First-principles data

We ran HSE on the Mn_{Si} defect in beta-trisilicon tetranitride (charge 0, spin 3/2, about Cs symmetry, nucleus: N with 2 Si at 1.75 Å and 1 Mn at 1.80 Å, 1.8 Å from the atom with the most spin) and found that its a_iso(¹⁴N) is -6.00 MHz, its ¹⁴N anisotropic hyperfine constant b (A∥ = a + 2b) is -1.10 MHz, its e²Qq/h (¹⁴N) is -1.77 MHz, its electric field gradient asymmetry parameter is 0.54, its net unpaired spin inside the atomic Voronoi polyhedron is -0.028 electrons and its net s-electron spin within the atom's projector augmented-wave sphere is -0.007 electrons.